Computed values

crystal	symmetry	case	method	bulk modulus [GPa]
trigonal TePCl	#156	-	r2SCAN+D3(BJ)	36
Pt7Sn	Fm-3m	-	LDA	274
rhombohedral MnAl2SnO6	#146	-	MACE-MPA-0 (machine-learned potential)	183
monoclinic Pb2BeSnTe4	#10	-	SevenNet-l3i5 (machine-learned potential)	37
Mg4LaGe3	P4/mmm	-	HSE06	60
tetragonal SrCuSn2Ge	#107	-	PBEsol	62
Mn2Fe3Ni2	I4mm	-	MEAM (force field)	164
Cd2ZnC10N4O8H14Cl4	P-1	-	PET-OMat-S (machine-learned potential)	19
tetragonal Pd2AgSn	#123	-	PBEsol	152
orthorhombic FeCoPtPd	#47	-	MACE-MPA-0 (machine-learned potential)	197
monoclinic La3B2C2O2	#12	-	MACE-MPA-0 (machine-learned potential)	97
rhombohedral Mg3CrO6	#146	keeping the Mg3MoO6 lattice	PBEsol	70
cubic MoCr4Ga	#216	-	HSE06	255
orthorhombic Rb4ZrTiSb4	#23	-	PET-OMat-S (machine-learned potential)	16
orthorhombic PbSiOSe2	#19	-	SevenNet-0 (machine-learned potential)	25
trigonal Ta2SiSeTe	#156	-	rev-vdW-DF2	54